Simulation summary

With r²SCAN+rVV10, we obtain for Ba2AlSnSe5 in Cmc21 a formation energy from the elements of -1.49 eV per atom.

With r2SCAN, we obtain for Co4Ni5 in I4/m a formation energy from the elements of 0.06 eV per atom.

Calculations on KAgSeCl6 in P312 with r²SCAN+rVV10 yield a formation energy from the elements of -0.91 eV per atom.

With r²SCAN+rVV10, we obtain for Cs2LaInCl6 in P21/c a formation energy from the elements of -2.26 eV per atom.

Calculations on NaMgAuTe2 in P2/c with r²SCAN+rVV10 yield a formation energy from the elements of -0.72 eV per atom.

Calculations on UHf3Se8 in C2/m with r²SCAN+rVV10 yield a formation energy from the elements of -1.49 eV per atom.

With r2SCAN, we obtain for Mn3Fe in P21/m a formation energy from the elements of 0.07 eV per atom.

Calculations on HfCu2Zn4 in I4/mmm with r2SCAN yield a formation energy from the elements of -0.12 eV per atom.

Calculations on RhPd3B2 in C2/m with r2SCAN yield a formation energy from the elements of -0.28 eV per atom.

Calculations on elpasolite Cs2KInF6 in Fm-3m with r2SCAN yield a formation energy from the elements of -3.02 eV per atom.

Calculations on K2NpF6 in Immm with r²SCAN+U yield a formation energy from the elements of -3.64 eV per atom.

With r2SCAN, we obtain for RhPt2Zn5 in I4/mmm a formation energy from the elements of -0.48 eV per atom.